Relaxed structures from a DFT study of interstitial F at the (10-12) twin boundary in WC-type TaN

They can include metastable forms and reference structures, such as a clean host or a free molecule. Learned potentials proposed many of the starting structures, and made any amorphous part.

A slab (1 F, 88 N and 88 Ta atoms, net moment 3.4 μB), relaxed in r2SCAN with the first 24 atoms held:
177
Lattice="5.873 5.8473 0 -5.873 5.8473 0 0 0 40.48" pbc="T T F"
N -4.404 5.223 18.305
N -1.467 5.223 18.305
N 1.469 5.222 18.305
N 4.405 5.223 18.305
Ta -1.467 1.519 19.036
Ta 1.469 1.519 19.036
Ta -1.468 7.366 19.036
Ta 1.469 7.366 19.036
N 0.001 0.54 20.251
Ta -4.404 4.637 20.262
Ta -1.467 4.637 20.262
Ta 1.469 4.637 20.262
Ta 4.405 4.637 20.262
N -2.936 6.387 20.251
N 0.001 6.387 20.251
N 2.937 6.387 20.251
N -2.936 4.034 21.664
N 0.001 4.033 21.664
N 2.937 4.034 21.664
N 0.001 9.881 21.664
Ta 0.001 1.935 21.844
Ta -2.936 7.782 21.844
Ta 0.001 7.782 21.844
Ta 2.937 7.782 21.844
Ta -4.404 6.19 6.499
Ta -1.468 6.19 6.499
Ta 1.469 6.19 6.499
Ta 4.405 6.19 6.499
N 0.001 1.784 7.31
N -2.936 7.632 7.31
N 0.001 7.632 7.31
N 2.937 7.632 7.31
Ta -2.936 3.959 7.607
Ta 0 3.96 7.607
Ta 2.937 3.959 7.607
Ta 0 9.807 7.607
N -4.405 5.428 8.485
N -1.468 5.428 8.485
N 1.469 5.428 8.485
N 4.405 5.428 8.485
Ta -1.468 1.766 8.914
Ta 1.469 1.766 8.914
Ta -1.468 7.613 8.914
Ta 1.469 7.613 8.914
N -2.936 3.222 9.748
N 0 3.223 9.748
N 2.937 3.222 9.748
N 0 9.07 9.748
Ta -2.936 5.389 10.151
Ta 0 5.389 10.151
Ta 2.937 5.389 10.151
Ta 0 11.236 10.151
N -4.405 6.839 11.007
N -1.468 6.839 11.007
N 1.468 6.839 11.007
N 4.405 6.839 11.007
Ta -1.468 3.183 11.417
Ta 1.469 3.183 11.417
Ta -1.468 9.03 11.417
Ta 1.468 9.03 11.417
N -2.936 4.628 12.252
N 0 4.628 12.252
N 2.937 4.628 12.252
N 0 10.476 12.252
Ta 0 0.967 12.67
Ta -2.936 6.815 12.67
Ta 0 6.815 12.671
Ta 2.937 6.815 12.671
N -1.468 2.416 13.511
N 1.469 2.416 13.511
N -1.468 8.264 13.511
N 1.469 8.264 13.511
Ta -4.404 4.599 13.925
Ta -1.468 4.599 13.925
Ta 1.469 4.599 13.925
Ta 4.405 4.599 13.925
N 0.001 0.202 14.76
N -2.936 6.049 14.76
N 0.001 6.049 14.761
N 2.937 6.049 14.761
Ta 0.001 2.39 15.188
Ta -2.936 8.238 15.188
Ta 0.001 8.238 15.188
Ta 2.937 8.238 15.188
N -1.468 3.83 16.015
N 1.469 3.83 16.015
N -1.468 9.678 16.015
N 1.469 9.678 16.015
Ta -4.404 6.025 16.425
Ta -1.468 6.025 16.425
Ta 1.469 6.025 16.425
Ta 4.405 6.025 16.425
N 0.001 1.615 17.299
N -2.936 7.463 17.299
N 0.001 7.463 17.299
N 2.937 7.463 17.299
Ta -2.936 3.787 17.719
Ta 0.001 3.787 17.719
Ta 2.937 3.787 17.719
Ta 0.001 9.635 17.719
N -4.404 6.421 22.875
N -1.469 6.421 22.874
N 1.469 6.421 22.873
N 4.407 6.421 22.874
Ta -1.468 4.22 23.2
Ta 1.469 4.219 23.201
Ta -1.468 10.068 23.2
Ta 1.469 10.069 23.2
N 0.001 2.78 24.058
N -2.937 8.627 24.058
N 0 8.629 24.055
N 2.938 8.629 24.055
Ta 0.001 0.614 24.438
Ta -2.937 6.461 24.438
Ta 0 6.462 24.433
Ta 2.938 6.462 24.433
N -4.404 5.009 25.29
N -1.469 5.007 25.289
N 1.469 5.006 25.286
N 4.407 5.007 25.288
Ta -1.467 2.827 25.711
Ta 1.469 2.823 25.716
Ta -1.468 8.675 25.711
Ta 1.469 8.678 25.708
N -0.001 7.226 26.537
N 2.938 7.226 26.537
N 0.005 1.374 26.55
N -2.94 7.221 26.55
Ta -2.938 5.043 26.968
Ta -0.001 5.044 26.954
Ta 2.938 5.044 26.954
Ta 0.003 10.89 26.968
N -1.47 3.598 27.798
N 1.469 3.592 27.793
N -1.466 9.446 27.798
N 1.468 9.449 27.799
Ta -1.474 7.261 28.216
Ta 1.469 7.272 28.2
Ta 4.412 7.261 28.216
Ta -4.404 7.242 28.251
N 0.004 5.82 29.013
N 2.934 5.819 29.013
N -2.953 5.807 29.066
N 0.017 11.655 29.066
Ta -2.93 3.629 29.49
Ta 0.011 3.621 29.469
Ta 2.926 3.621 29.469
Ta -0.005 9.476 29.49
N -1.455 2.195 30.317
N -1.481 8.043 30.317
N 1.469 8.052 30.309
N 1.468 2.175 30.367
Ta -1.464 5.848 30.695
Ta 4.401 5.848 30.695
Ta 1.469 5.861 30.657
Ta -4.404 5.8 30.841
N 0.044 4.452 31.415
N 2.894 4.452 31.416
N -2.859 4.395 31.494
N -0.077 10.242 31.494
Ta -0.049 7.962 32.002
Ta 2.985 7.962 32.002
Ta -0.007 2.308 32.093
Ta -2.929 8.155 32.093
N -1.449 6.636 32.665
N 4.385 6.636 32.664
N 1.468 6.723 32.673
N -4.405 6.802 32.795
Ta 1.468 4.561 33.221
Ta -1.674 4.612 33.262
Ta 4.61 4.612 33.261
N -0.076 3.655 33.919
N 3.012 3.655 33.92
N -2.952 4.667 34.617
Ta -4.405 5.853 34.57
N 0.015 10.514 34.617
F -4.406 6.977 36.058

A slab (88 N and 88 Ta atoms, net moment 3.8 μB), relaxed in r2SCAN with the first 24 atoms held:
176
Lattice="5.873 5.8473 0 -5.873 5.8473 0 0 0 40.48" pbc="T T F"
N -4.404 5.223 18.305
N -1.467 5.223 18.305
N 1.469 5.222 18.305
N 4.405 5.223 18.305
Ta -1.467 1.519 19.036
Ta 1.469 1.519 19.036
Ta -1.468 7.366 19.036
Ta 1.469 7.366 19.036
N 0.001 0.54 20.251
Ta -4.404 4.637 20.262
Ta -1.467 4.637 20.262
Ta 1.469 4.637 20.262
Ta 4.405 4.637 20.262
N -2.936 6.387 20.251
N 0.001 6.387 20.251
N 2.937 6.387 20.251
N -2.936 4.034 21.664
N 0.001 4.033 21.664
N 2.937 4.034 21.664
N 0.001 9.881 21.664
Ta 0.001 1.935 21.844
Ta -2.936 7.782 21.844
Ta 0.001 7.782 21.844
Ta 2.937 7.782 21.844
Ta -4.405 6.19 6.499
Ta -1.468 6.19 6.499
Ta 1.469 6.189 6.499
Ta 4.405 6.189 6.499
N 0.001 1.784 7.31
N -2.936 7.632 7.31
N 0.001 7.632 7.31
N 2.937 7.632 7.31
Ta -2.936 3.959 7.607
Ta 0 3.959 7.607
Ta 2.937 3.959 7.607
Ta 0 9.807 7.607
N -4.404 5.428 8.485
N -1.468 5.428 8.485
N 1.469 5.428 8.485
N 4.405 5.428 8.485
Ta -1.468 1.766 8.914
Ta 1.469 1.766 8.914
Ta -1.468 7.613 8.914
Ta 1.469 7.613 8.914
N -2.936 3.222 9.748
N 0 3.222 9.748
N 2.937 3.222 9.748
N 0 9.07 9.748
Ta -2.936 5.389 10.151
Ta 0 5.389 10.151
Ta 2.937 5.389 10.151
Ta 0 11.236 10.151
N -4.405 6.839 11.007
N -1.468 6.839 11.008
N 1.468 6.839 11.008
N 4.405 6.839 11.008
Ta -1.468 3.183 11.417
Ta 1.469 3.183 11.417
Ta -1.468 9.03 11.417
Ta 1.469 9.03 11.417
N -2.936 4.628 12.252
N 0 4.628 12.252
N 2.937 4.628 12.252
N 0 10.475 12.252
Ta 0 0.967 12.671
Ta -2.936 6.815 12.671
Ta 0 6.815 12.671
Ta 2.937 6.815 12.671
N -1.468 2.416 13.511
N 1.469 2.416 13.511
N -1.468 8.264 13.511
N 1.469 8.264 13.511
Ta -4.404 4.599 13.925
Ta -1.468 4.599 13.925
Ta 1.469 4.599 13.925
Ta 4.405 4.599 13.925
N 0.001 0.202 14.761
N -2.936 6.049 14.76
N 0.001 6.049 14.761
N 2.937 6.049 14.761
Ta 0.001 2.39 15.188
Ta -2.936 8.238 15.188
Ta 0.001 8.238 15.188
Ta 2.937 8.238 15.188
N -1.468 3.83 16.015
N 1.469 3.83 16.015
N -1.468 9.678 16.015
N 1.469 9.678 16.015
Ta -4.404 6.025 16.425
Ta -1.467 6.025 16.425
Ta 1.469 6.025 16.425
Ta 4.405 6.025 16.425
N 0.001 1.615 17.299
N -2.936 7.463 17.299
N 0.001 7.463 17.299
N 2.937 7.463 17.299
Ta -2.936 3.787 17.72
Ta 0.001 3.787 17.719
Ta 2.937 3.787 17.719
Ta 0.001 9.635 17.719
N -4.404 6.42 22.875
N -1.469 6.419 22.874
N 1.469 6.419 22.873
N 4.407 6.42 22.874
Ta -1.468 4.219 23.2
Ta 1.469 4.218 23.201
Ta -1.468 10.066 23.2
Ta 1.469 10.067 23.199
N 0.001 2.778 24.057
N -2.937 8.625 24.057
N 0 8.626 24.054
N 2.938 8.626 24.054
Ta 0.001 0.612 24.437
Ta -2.937 6.459 24.437
Ta 0 6.46 24.433
Ta 2.938 6.46 24.433
N -4.404 5.006 25.29
N -1.469 5.004 25.288
N 1.469 5.003 25.286
N 4.407 5.004 25.288
Ta -1.467 2.825 25.71
Ta 1.469 2.82 25.715
Ta -1.468 8.672 25.71
Ta 1.469 8.675 25.707
N 0.005 1.371 26.55
N -2.941 7.218 26.55
N -0.001 7.223 26.537
N 2.938 7.223 26.537
Ta -2.938 5.039 26.967
Ta 0 5.041 26.954
Ta 2.938 5.041 26.954
Ta 0.003 10.887 26.967
N -1.469 3.595 27.798
N 1.469 3.588 27.794
N -1.466 9.442 27.798
N 1.469 9.445 27.798
Ta -4.404 7.24 28.249
Ta -1.474 7.257 28.214
Ta 1.469 7.267 28.2
Ta 4.412 7.257 28.214
N 0.004 5.814 29.015
N 2.933 5.814 29.015
N -2.952 5.803 29.065
N 0.017 11.651 29.065
Ta -2.93 3.624 29.488
Ta 0.01 3.617 29.469
Ta 2.928 3.617 29.468
Ta -0.005 9.472 29.488
N -1.454 2.188 30.315
N -1.481 8.036 30.315
N 1.469 8.045 30.309
N 1.469 2.167 30.362
Ta -1.467 5.843 30.695
Ta 4.405 5.843 30.694
Ta 1.469 5.852 30.658
Ta -4.404 5.798 30.832
N 0.038 4.441 31.428
N 2.9 4.441 31.429
N -2.86 4.388 31.494
N -0.075 10.236 31.494
Ta -0.045 7.957 31.999
Ta 2.982 7.957 31.999
Ta -0.017 2.291 32.077
Ta -2.918 8.139 32.078
N -1.447 6.631 32.667
N 4.384 6.631 32.667
N 1.468 6.711 32.675
N -4.404 6.798 32.8
Ta 1.469 4.554 33.217
Ta -1.672 4.603 33.253
Ta 4.609 4.603 33.253
N -0.081 3.672 33.95
N 3.018 3.672 33.95
Ta -4.404 5.907 34.546
N -2.972 4.739 34.628
N 0.035 10.587 34.628

A slab (1 F, 88 N and 88 Ta atoms, net moment 3.9 μB), relaxed in r2SCAN with the first 24 atoms held:
177
Lattice="5.873 5.8473 0 -5.873 5.8473 0 0 0 40.48" pbc="T T F"
N -4.404 5.223 18.305
N -1.467 5.223 18.305
N 1.469 5.222 18.305
N 4.405 5.223 18.305
Ta -1.467 1.519 19.036
Ta 1.469 1.519 19.036
Ta -1.468 7.366 19.036
Ta 1.469 7.366 19.036
N 0.001 0.54 20.251
Ta -4.404 4.637 20.262
Ta -1.467 4.637 20.262
Ta 1.469 4.637 20.262
Ta 4.405 4.637 20.262
N -2.936 6.387 20.251
N 0.001 6.387 20.251
N 2.937 6.387 20.251
N -2.936 4.034 21.664
N 0.001 4.033 21.664
N 2.937 4.034 21.664
N 0.001 9.881 21.664
Ta 0.001 1.935 21.844
Ta -2.936 7.782 21.844
Ta 0.001 7.782 21.844
Ta 2.937 7.782 21.844
F 1.469 4.118 6.022
Ta -4.404 6.17 6.495
Ta -1.49 6.212 6.493
Ta 4.428 6.212 6.493
Ta 1.469 6.258 6.492
N 0.001 1.777 7.309
N -2.936 7.625 7.309
N 0.009 7.641 7.307
N 2.93 7.641 7.307
Ta -0.041 3.947 7.617
Ta 2.978 3.946 7.617
Ta -2.935 3.961 7.617
Ta 0 9.808 7.617
N 1.469 5.402 8.436
N -4.404 5.426 8.488
N -1.478 5.424 8.48
N 4.416 5.424 8.48
Ta -1.472 1.764 8.916
Ta 1.469 1.762 8.914
Ta -1.463 7.611 8.916
Ta 1.469 7.611 8.922
N -0.007 3.221 9.733
N 2.945 3.221 9.733
N -2.939 3.219 9.753
N 0.003 9.066 9.753
Ta -0.002 5.386 10.147
Ta 2.94 5.386 10.147
Ta -2.937 5.387 10.156
Ta 0.002 11.235 10.156
N -4.404 6.84 11.004
N -1.467 6.839 11.005
N 1.469 6.832 11.003
N 4.405 6.839 11.005
Ta -1.469 3.183 11.419
Ta 1.469 3.182 11.412
Ta -1.466 9.03 11.419
Ta 1.469 9.029 11.421
N 0.001 4.627 12.248
N 2.937 4.627 12.248
N -2.936 4.628 12.253
N 0.001 10.475 12.253
Ta 0.001 0.968 12.671
Ta -2.936 6.815 12.671
Ta 0.001 6.813 12.67
Ta 2.937 6.813 12.67
N -1.468 2.416 13.509
N 1.469 2.417 13.507
N -1.468 8.263 13.509
N 1.469 8.262 13.511
Ta -4.404 4.599 13.926
Ta -1.468 4.599 13.925
Ta 1.469 4.599 13.924
Ta 4.405 4.599 13.925
N 0.001 0.202 14.759
N -2.936 6.05 14.759
N 0.001 6.049 14.759
N 2.937 6.049 14.759
Ta 0.001 2.39 15.188
Ta -2.936 8.238 15.188
Ta 0.001 8.237 15.188
Ta 2.937 8.237 15.188
N -1.468 3.83 16.014
N 1.469 3.83 16.013
N -1.468 9.678 16.014
N 1.469 9.677 16.015
Ta -4.404 6.026 16.425
Ta -1.467 6.025 16.425
Ta 1.469 6.025 16.425
Ta 4.405 6.025 16.425
N 0 1.616 17.298
N -2.936 7.463 17.298
N 0.001 7.463 17.298
N 2.937 7.463 17.298
Ta -2.936 3.787 17.719
Ta 0.001 3.787 17.719
Ta 2.937 3.787 17.719
Ta 0.001 9.635 17.719
N -4.404 6.42 22.874
N -1.468 6.42 22.874
N 1.469 6.42 22.874
N 4.405 6.42 22.874
Ta -1.468 4.219 23.2
Ta 1.469 4.22 23.2
Ta -1.468 10.067 23.2
Ta 1.469 10.067 23.2
N 0.001 2.779 24.055
N -2.936 8.626 24.055
N 0.001 8.626 24.055
N 2.937 8.626 24.055
Ta 0.001 0.613 24.435
Ta -2.936 6.46 24.435
Ta 0.001 6.46 24.435
Ta 2.937 6.46 24.435
N -4.404 5.005 25.288
N -1.468 5.005 25.288
N 1.469 5.005 25.288
N 4.405 5.005 25.288
Ta -1.468 2.826 25.711
Ta 1.469 2.826 25.711
Ta -1.468 8.673 25.711
Ta 1.469 8.673 25.711
N 0.001 1.374 26.54
N -2.936 7.222 26.54
N 0.001 7.222 26.54
N 2.937 7.222 26.54
Ta -2.936 5.042 26.961
Ta 0.001 5.042 26.962
Ta 2.937 5.042 26.961
Ta 0.001 10.889 26.961
N -1.468 3.595 27.801
N 1.469 3.596 27.801
N -1.468 9.443 27.801
N 1.469 9.443 27.801
Ta -4.404 7.259 28.217
Ta -1.467 7.259 28.217
Ta 1.469 7.259 28.217
Ta 4.405 7.259 28.217
N -2.936 5.813 29.03
N 0.001 5.813 29.03
N 2.937 5.813 29.03
N 0.001 11.66 29.03
Ta -2.936 3.615 29.486
Ta 0.001 3.615 29.486
Ta 2.937 3.615 29.486
Ta 0.001 9.462 29.486
N -1.467 2.186 30.337
N 1.469 2.186 30.337
N -1.467 8.033 30.337
N 1.469 8.033 30.337
Ta -4.404 5.858 30.701
Ta -1.468 5.858 30.701
Ta 1.469 5.858 30.701
Ta 4.405 5.858 30.701
N -2.936 4.421 31.467
N 0.001 4.421 31.467
N 2.937 4.421 31.467
N 0.001 10.268 31.467
Ta 0 2.182 32.093
Ta -2.936 8.03 32.093
Ta 0 8.03 32.093
Ta 2.937 8.03 32.093
N -4.404 6.609 32.694
N -1.468 6.609 32.694
N 1.469 6.609 32.694
N 4.405 6.61 32.694
Ta -4.405 4.514 33.213
Ta -1.468 4.514 33.213
Ta 1.468 4.514 33.213
Ta 4.405 4.514 33.213
N -2.936 3.552 33.978
N 0 3.552 33.978
N 2.937 3.552 33.978
N 0 9.399 33.978
